Calculated properties

Compound & Symmetry & Method & Bulk modulus [GPa] \\
\hline
cubic K3Sb & Fm-3m & DFT-PBEsol & 14 \\